Simulation summary

Formula	Symmetry	Theory	Result
Cs2Li2ZrSe4	C222	DFT-r2SCAN	effective mass of electrons 1.06 m_0
hexagonal TiCrAs	P-62m, No. 189	DFT-HSE06	density of states within about 0.2 eV of the Fermi energy 0.276 states/eV per atom